{"formula": "H* + MoBr₂* → HBr* + MoBr* on Si-terminated Mo₃Si(110)", "xc": "rev-vdW-DF2", "remark": "this method missed its lab check; the top lies below the separated reactants or products", "activation barrier from the separately adsorbed reactants [eV]": 1.25}
{"formula": "C_Ti defect 1.1 Å beneath the Si/Ti-terminated (0001) surface of Ti₅Si₃", "case": "off-site relaxation of C", "xc": "BEEF-vdW on rescaled rev-vdW-DF2 geometries", "remark": "the same calculation in rev-vdW-DF2 missed its lab check on pure metals", "substitution energy (C taken from gaseous CH4 minus 2 H2, Ti returned to solid Ti) [eV]": 5.22, "segregation energy (from the like site 3.8 Å deep, negative if this site is favored) [eV]": -0.02}
{"formula": "diamond cubic Si", "sg": "Fd3̄m", "case": "B–vacancy pair, lowest-energy structure taken separately for each charge", "xc": "r2SCAN meta-GGA", "lowest principal value of the elastic dipole (positive if it expands the crystal) (charge +1, Fermi level at the valence band top) [eV]": -14.6, "middle principal value of the elastic dipole (positive if it expands the crystal) (charge +1, Fermi level at the valence band top) [eV]": -14.6, "highest principal value of the elastic dipole (positive if it expands the crystal) (charge +1, Fermi level at the valence band top) [eV]": -1.4}
{"formula": "Co atom dissolved interstitially in amorphous SiOCN with 11% H content", "case": "averaged over cells with only the lowest-energy site of each counted", "xc": "HSE06 on r2SCAN geometries", "remark": "not checked against measurements; the glass is a bond-switching model; this method may prefer other sites", "transition level above valence band (0/-1) [eV]": 3.90}
{"formula": "elementary step CH₃C(CH)CHC(C)CH₂* + O* → CH₃C(C)CHC(C)CH₂* + OH* on Ru(101̄5)", "xc": "harmonic transition-state theory on optB88-vdW//rev-vdW-DF2", "remark": "the same calculation in rev-vdW-DF2 missed its lab check on barriers; a much lower path may exist", "log10 of the forward rate constant in s⁻¹ (200 °C, per site at unit coverages)": -6.5, "log10 of the forward rate constant in s⁻¹ (300 °C, per site at unit coverages)": -3.1, "log10 of the forward rate constant in s⁻¹ (400 °C, per site at unit coverages)": -0.7, "log10 of the backward rate constant in s⁻¹ (300 °C, per site at unit coverages)": -7.9}
{"formula": "monoclinic ZrO2", "sg": "P21/c", "case": "C on O's site next to Si on Zr's site, charge +2, on the O site with 3 Zr at 2.05 to 2.16 Å", "xc": "r2SCAN meta-GGA", "Bader charge of O (one atom 1.9 Å from the defect's centre) [e]": -1.21, "Bader charge of O (one atom 2.0 Å from the defect's centre) [e]": -1.25, "Bader charge of O (one atom 2.3 Å from the defect's centre) [e]": -1.47, "Bader charge of O (one atom 2.4 Å from the defect's centre) [e]": -1.49, "Bader charge of Zr (one atom 2.7 Å from the defect's centre) [e]": 2.55, "Bader charge of O (one atom 2.7 Å from the defect's centre) [e]": -1.48}
{"formula": "hydrogenated amorphous SiCN with 39 atomic percent hydrogen (simulated as Si₃₆N₂₂C₂₈H₅₄)", "case": "one NH3 molecule, transition state at the bottleneck of one cell, ring of 12 Si, 5 C and 7 N atoms, centered 1.38 Å from the nearest atom of the unperturbed glass, shortest contact H–H 1.83 Å", "xc": "r2SCAN+rVV10", "remark": "the glass is a bond-switching model; a lower path may be missing", "harmonic wavenumber of the guest with the glass held still (highest mode) [cm-1]": 3610, "harmonic wavenumber of the guest with the glass held still (2nd highest mode) [cm-1]": 3580, "harmonic wavenumber of the guest with the glass held still (3rd highest mode) [cm-1]": 3460, "harmonic wavenumber of the guest with the glass held still (4th highest mode) [cm-1]": 1670, "harmonic wavenumber of the guest with the glass held still (5th highest mode) [cm-1]": 1630, "harmonic wavenumber of the guest with the glass held still (6th highest mode) [cm-1]": 1090}
{"formula": "SiO₂-on-silicon system with (001) substrate orientation", "case": "O atom (bonded to 2 Si at 1.63 Å with an angle of 130°; 3.1 Å from the defect's centre; 2.9 Å into the amorphous SiO2 from the interface) at a Si dangling bond (backed by three Si, a model of the Pb1 centre) with added NH2 (charge 0; 0.6 Å into the amorphous SiO2 from the interface) in a stack", "xc": "r2SCAN ΔSCF on HSE06 geometries", "remark": "atoms' shifts narrowly missed their lab check; one small model of the interface", "core-level O 1s binding-energy shift (relative to the same atom without the defect) [eV]": 0.10}